First-principles data

Task: estimate the r2SCAN result for the H interstitial next to a Mo-on-W substitution (H(i)–Mo(W)) in tungstenite (tungsten disulfide) (space group P6_3/mmc) (2H polytype, at the measured lattice, charge -1, Cs symmetry, local vibrational mode: the 3rd highest of 4, a bend or wag of H across its bond to S).
Answer: fraction of the mode's kinetic energy localized on the defect's H atom 0.97, squared amplitude of the normalised mass-weighted eigenvector on one S atom at a distance of 1.45 Å from the defect H 0.02 and polar angle θ of the displacement relative to c (defect H) 88 degrees

Q: What does r2SCAN give for a Na-on-Zn substitution next to a N-on-O substitution (Na(Zn)–N(O)) in wurtzite zinc oxide (charge +4, C1 symmetry, local vibrational mode: the highest of 5 found about its light atoms, mainly a stretch of O-N) (remark: further local modes may be missing)?
A: The fraction of the mode's kinetic energy localized on the defect's N atom is 0.56, the squared amplitude of the normalised mass-weighted eigenvector on one O atom at a distance of 1.25 Å from the defect N is 0.40, the squared amplitude of the normalised mass-weighted eigenvector on one O atom at a distance of 1.27 Å from the defect N is 0.04 and the polar angle θ of the displacement relative to c (defect N) is 85 degrees.

Task: estimate the r2SCAN result for Si on In's site next to interstitial O in bixbyite In2O3 (space group Ia-3) (charge +1, C1 symmetry, local vibrational mode: the 2nd highest of 5 found about its light atoms, mainly a stretch of O-Si).
Answer: squared amplitude of the normalised mass-weighted eigenvector on one O atom at a distance of 1.70 Å from the defect Si 0.67, fraction of the mode's kinetic energy localized on the defect's Si atom 0.24 and tilt of the defect Si atom's oscillation direction away from ⟨111⟩ 18 degrees

Task: estimate the r2SCAN result for a Si-on-Y substitution next to a N-on-O substitution (Si(Y)–N(O)) in cubic yttrium oxide (space group Ia-3) (charge +3, C1 symmetry, local vibrational mode: the 5th highest of 5, shared by the defect's Si and N).
Answer: fraction of the mode's kinetic energy localized on the defect's N atom 0.64, fraction of the mode's kinetic energy localized on the defect's Si atom 0.16, squared amplitude of the normalised mass-weighted eigenvector on one O atom at a distance of 1.64 Å from the defect Si 0.08, squared amplitude of the normalised mass-weighted eigenvector on one O atom at a distance of 1.65 Å from the defect Si 0.07, squared amplitude of the normalised mass-weighted eigenvector on one O atom at a distance of 1.40 Å from the defect N 0.03 and tilt of the defect N atom's oscillation direction away from ⟨111⟩ 2 degrees